## CH<sub>3</sub>OH* → CH<sub>3</sub>* + OH* on Mo(110) precovered with 6.2 Br atoms/nm², simulation cell of 1.12 nm² in the surface plane
harmonic transition-state theory on rev-vdW-DF2 results
remark: this method missed its lab check on clean surfaces' barriers; a structure isn't fully relaxed
log10 of the forward rate constant in s⁻¹ at 200 °C: -0.4
log10 of the forward rate constant in s⁻¹ at 300 °C: 2.0
log10 of the forward rate constant in s⁻¹ at 400 °C: 3.8
base-10 logarithm of the per-site reverse rate constant in s⁻¹ at 300 °C and unit coverages: -10.6
log10 of the probability of reaction per impinging gas molecule at 300 °C, provided the layer does not block it: -7.9

## reaction of Ru(acac)2* with O* to form Ru(CH<sub>3</sub>C(O)CHC(CH<sub>2</sub>)O)(acac)* and OH* on the Ru(0001) surface, acac: acetylacetonate
harmonic transition-state theory on r2SCAN+rVV10//rev-vdW-DF2 results
remark: the same calculation in rev-vdW-DF2 missed its lab check on barriers
log10 of the forward rate constant in s⁻¹ at 200 °C, per site at unit coverages: 2.3
log10 of the forward rate constant in s⁻¹ at 300 °C, per site at unit coverages: 4.4
log10 of the forward rate constant in s⁻¹ at 400 °C, per site at unit coverages: 5.9
base-10 logarithm of the per-site reverse rate constant in s⁻¹ at 300 °C and unit coverages: 3.4